* CaZn₃O₄ (Amm2), +2% biaxial strain in the (010) plane, other dimensions held: rigid-ion Morse (force field) E_strain 8.714 meV/atom, average in-plane stress (tensile positive) 4.828 GPa